Computed values

When an atomically thin sheet of Sc$_2$Se$_2$Te is calculated with rSCAN, the ionization potential is 5.94 eV.